DFT results

At the r2SCAN+rVV10 level, cubic Pd(100)/tetragonal AlInAs2(001) [zincblende (100)] (remark: this method failed a lab check: work of separation) shows a work of separation of 2.40 J/m².
At the r2SCAN+rVV10 level, hexagonal Ti(10-11)/cubic Rh2P(100), coincidence cell 3 shows a work of separation of 6.21 J/m², a shortest distance across of 2.38 Å and a contact potential of -0.572 eV.
At the r2SCAN+rVV10 level, hexagonal C(0001)/cubic Cs2PbCl6(111) (remark: this method failed a lab check: work of separation) shows a work of separation of 0.307 J/m².
At the r2SCAN+rVV10 level, tetragonal HgCdTe2(100) [zincblende (110)]/tetragonal TbVO4(100) shows a work of separation of 0.532 J/m², a shortest distance across of 2.38 Å and an interface dipole of 0.0668 eV.
At the r2SCAN+rVV10 level, tetragonal In(110)/cubic CoSi(100), coincidence cell 2 shows a work of separation of 1.87 J/m², a shortest distance across of 2.57 Å and a contact potential of -0.675 eV.
At the r2SCAN+rVV10 level, Cr(110) on CaWO4(001) (scheelite structure) (remark: this method failed a lab check: a work of adhesion's change between two substrates) shows a work of separation of 1.54 J/m², a work of adhesion (at most twice the metal's surface energy) of 1.54 J/m² and a contact angle of 121 degrees.
According to r2SCAN+rVV10, cubic SrSe(100)/rhombohedral Bi2Te3(0001) has a work of separation of 0.305 J/m², a shortest distance across of 3.54 Å and an interface dipole of -0.277 eV.
According to r2SCAN+rVV10, Pt(001) on Li2SiO3(100) (lithium metasilicate structure) (remark: this method failed a lab check: a work of adhesion's change between two substrates) has a work of separation of 0.770 J/m², a work of adhesion (at most twice the metal's surface energy) of 0.768 J/m² and a contact angle of 134 degrees.
According to r2SCAN+rVV10, hexagonal Zr2InN(0001)/cubic Cu(111), coincidence cell 2 has a work of separation of 4.10 J/m², a shortest distance across of 2.57 Å and a contact potential of -0.350 eV.
According to r2SCAN+rVV10, cubic RuAl(110)/cubic ErMg(110), coincidence cell 2 has a work of separation of 3.56 J/m², a shortest distance across of 2.70 Å and a contact potential of 0.944 eV.
According to r2SCAN+rVV10, hexagonal Zr(0001)/rhombohedral GaGeTe(0001), coincidence cell 2 (remark: this method failed a lab check: work of separation) has a work of separation of 1.60 J/m².
According to r2SCAN+rVV10, hexagonal YSi2(11-20)/tetragonal Mo5Si3(100) has a work of separation of 3.00 J/m², a shortest distance across of 2.48 Å and a contact potential of -0.511 eV.
At the r2SCAN+rVV10 level, P212121 GeF2(101) on P63/mmc MoTe2(0001) shows a work of separation of 0.203 J/m², a shortest distance across of 3.37 Å and an interface dipole of 0.0685 eV.
According to r2SCAN+rVV10, hexagonal MoS2(0001)/orthorhombic Bi2Al4O9(100), coincidence cell 2 has a work of separation of 0.146 J/m², a shortest distance across of 3.48 Å and an interface dipole of 0.264 eV.
At the r2SCAN+rVV10 level, Fd-3m C(100) on Pca21 CoAsS(010) shows a work of separation of 3.03 J/m² and a shortest distance across of 1.78 Å.
According to r2SCAN+rVV10, P4/mmm PdHg(110) on P21 Te2O5(001) (remark: this method failed a lab check: work of separation) has a work of separation of 0.508 J/m².
According to r2SCAN+rVV10, hexagonal ZrTe(10-10)/hexagonal Ti(10-11), coincidence cell 4 has a work of separation of 2.50 J/m², a shortest distance across of 2.77 Å and a contact potential of 0.611 eV.
According to r2SCAN+rVV10, P-4m2 InGaAs2(112) [zincblende (110)] on Pnma LaYO3(100) has a work of separation of 1.36 J/m², a shortest distance across of 1.89 Å and an interface dipole of 1.29 eV.
At the r2SCAN+rVV10 level, orthorhombic Pb3O4(100)/cubic Lu2O3(100) shows a work of separation of 1.50 J/m², a shortest distance across of 2.10 Å and an interface dipole of 0.0629 eV.
At the r2SCAN+rVV10 level, cubic SiGe(110)/cubic LaAlO3(110) shows a work of separation of 1.94 J/m², a shortest distance across of 1.75 Å and an interface dipole of 2.50 eV.
According to r2SCAN+rVV10, hexagonal AuSn(0001)/cubic YMg(110) has a work of separation of 2.68 J/m², a shortest distance across of 2.54 Å and a contact potential of 0.717 eV.
According to r2SCAN+rVV10, Fd-3m LaRh2(111) on I4/mcm Zr2Si(001), fit 2 has a work of separation of 3.43 J/m², a shortest distance across of 2.33 Å and a contact potential of -1.82 eV.
At the r2SCAN+rVV10 level, cubic ScPt(110)/trigonal Sm2O2S(0001), coincidence cell 2 (remark: this method failed a lab check: work of separation) shows a work of separation of 1.73 J/m².
At the r2SCAN+rVV10 level, cubic TiN(100)/cubic BaNbO3(100) shows a work of separation of 3.11 J/m², a shortest distance across of 2.12 Å and a contact potential of 0.207 eV.